Computed values

| Compound | System | Theory | Remark | Result |
|---|---|---|---|---|
| a-TiO<sub>2</sub> (4.1 OH/nm²) | reaction O-H* + Ru(EtCp)2 → O-Ru(EtCp)* + EtCpH (Ru(EtCp)2 = bis(ethylcyclopentadienyl)ruthenium) at a full inhibitor layer of bis(dimethylamino)dimethylsilane (bound by SiMe2(NMe2)2 + H* → SiC4H12N* + C2H7N; 2.0 per nm²), less one molecule per cell,, 1.46 nm² supercell | HSE06-D3(BJ)//r²SCAN+rVV10 | not checked against measurements; one patch of a glass that a learned potential made | ΔE<sub>rxn</sub> (separated reactants → adsorbed products) 0.16 eV; reaction energy including product desorption, relative to the separated reactants 1.57 eV |
| decomposition of surface-bound Rh(cyclo-CCHCHCHCH)(CH<sub>2</sub>CHCHCH<sub>2</sub>) to adsorbed Rh(CH<sub>2</sub>CHCHCH<sub>2</sub>) and adsorbed cyclo-CCHCHCHCH on rhodium (111) | - | rev-vdW-DF2 | this method missed its lab check; the top lies below the separated reactants or products | transition-state energy relative to the adsorbed reactant 0.92 eV |